Computed values

tetragonal Mg2HgZn2Se5 (space group I-4m2) by HSE06 + SOC => intrinsic electron or hole concentration at 900 K 3.7e+14 cm^-3
tetragonal GeSiS4 (space group I-4) by DFT (r2SCAN) => root-mean-square displacement of Ge along one axis at 298 K 0.095 angstrom, root-mean-square displacement of Si along one axis at 298 K 0.094 angstrom, root-mean-square displacement of S along one axis at 298 K 0.111 angstrom